First-principles data

rev-vdW-DF2 gives SiClF(ads) → SiCl(ads) + F(ads) on Si-terminated CoSi$_{2}$(111) a transition-state F–Si bond length for the bond being broken of 2.37 angstrom, a magnitude of the TS imaginary frequency with the slab atoms held fixed of 128 cm-1, a net QTAIM charge on the adsorbate in the transition state of -0.51 e and a zero-point energy contribution to the forward activation barrier of -0.03 eV.

rev-vdW-DF2 gives F transfer from adsorbed SiFI to the Si/Ti-terminated C54-TiSi$_{2}$(131) surface (unit cell with a < b < c) to give SiI* and F* a transition-state F–Si bond length for the bond being broken of 2.19 angstrom, a magnitude of the TS imaginary frequency with the slab atoms held fixed of 172 cm-1, a net QTAIM charge on the adsorbate in the transition state of -0.86 e and a zero-point energy contribution to the forward activation barrier of -0.02 eV.

rev-vdW-DF2 predicts that SiCl$_{2}$F$_{2}$(ads) → SiCl$_{2}$F(ads) + F(ads) on Si-terminated NbSi$_{2}$(10-12) has a transition-state F–Si bond length for the bond being broken of 1.73 angstrom, a magnitude of the TS imaginary frequency with the slab atoms held fixed of 79 cm-1, a net QTAIM charge on the adsorbate in the transition state of -0.38 e and a zero-point energy contribution to the forward activation barrier of -0.04 eV.

rev-vdW-DF2 predicts that SiFI2(ads) → SiI2(ads) + F(ads) on Si-terminated PtSi(011) (axes b < a < c) has a transition-state F–Si bond length for the bond being broken of 1.80 angstrom, a magnitude of the TS imaginary frequency with the slab atoms held fixed of 27 cm-1, a net QTAIM charge on the adsorbate in the transition state of -0.16 e and a zero-point energy contribution to the forward activation barrier of -0.03 eV.

rev-vdW-DF2 gives the decomposition of the SiF adsorbate to F and Si adatoms on iridium (111) a transition-state F–Si bond length for the bond being broken of 2.42 angstrom, a magnitude of the TS imaginary frequency with the slab atoms held fixed of 173 cm-1, a net QTAIM charge on the adsorbate in the transition state of 0.45 e and a zero-point energy contribution to the forward activation barrier of -0.04 eV.

rev-vdW-DF2 predicts that scission of SiF$_{2}$I* into SiFI* and F* on Si-terminated MnP-type RhSi(011) (cell axes ordered b < a < c) has a transition-state F–Si bond length for the bond being broken of 1.76 angstrom, a magnitude of the TS imaginary frequency with the slab atoms held fixed of 24 cm-1, a net QTAIM charge on the adsorbate in the transition state of -0.15 e and a zero-point energy contribution to the forward activation barrier of -0.02 eV.

rev-vdW-DF2 gives SiFI(ads) → SiI(ads) + F(ads) on Si-terminated TaSi$_{2}$(10-12) (remark: the surface itself rearranges) a transition-state F–Si bond length for the bond being broken of 2.18 angstrom, a magnitude of the TS imaginary frequency with the slab atoms held fixed of 146 cm-1, a net QTAIM charge on the adsorbate in the transition state of -0.73 e and a zero-point energy contribution to the forward activation barrier of -0.02 eV.

rev-vdW-DF2 gives the bond scission of adsorbed SiHF that gives SiH* and F* on molybdenum (110) a transition-state F–Si bond length for the bond being broken of 2.17 angstrom, a magnitude of the TS imaginary frequency with the slab atoms held fixed of 201 cm-1, a net QTAIM charge on the adsorbate in the transition state of -0.66 e and a zero-point energy contribution to the forward activation barrier of -0.01 eV.

rev-vdW-DF2 predicts that the reaction SiHF* → SiH* + F* on Ni-terminated δ-Ni2Si(100) (axes b < a < c) has a transition-state F–Si bond length for the bond being broken of 2.17 angstrom, a magnitude of the TS imaginary frequency with the slab atoms held fixed of 165 cm-1, a net QTAIM charge on the adsorbate in the transition state of -0.25 e and a zero-point energy contribution to the forward activation barrier of -0.02 eV.

rev-vdW-DF2 predicts that the reaction SiClF* → SiCl* + F* on Si-terminated hexagonal MoSi2(10-11) has a transition-state F–Si bond length for the bond being broken of 1.75 angstrom, a magnitude of the TS imaginary frequency with the slab atoms held fixed of 46 cm-1, a net QTAIM charge on the adsorbate in the transition state of -0.40 e and a zero-point energy contribution to the forward activation barrier of -0.02 eV.

rev-vdW-DF2 predicts that the decomposition of chemisorbed or physisorbed SiH$_{2}$F to surface-bound SiH$_{2}$ and F on Si/Ti-terminated Ti$_{5}$Si$_{3}$(0001) (remark: the program warned about an electronic state; the barrier may be too low, as DFT didn't follow the whole path) has a transition-state F–Si bond length for the bond being broken of 2.34 angstrom, a magnitude of the TS imaginary frequency with the slab atoms held fixed of 132 cm-1, a net QTAIM charge on the adsorbate in the transition state of -1.05 e and a zero-point energy contribution to the forward activation barrier of -0.04 eV.

rev-vdW-DF2 gives the bond scission of adsorbed SiHF that gives SiH* and F* on tungsten (110) a transition-state F–Si bond length for the bond being broken of 2.11 angstrom, a magnitude of the TS imaginary frequency with the slab atoms held fixed of 181 cm-1, a net QTAIM charge on the adsorbate in the transition state of -0.62 e and a zero-point energy contribution to the forward activation barrier of -0.01 eV.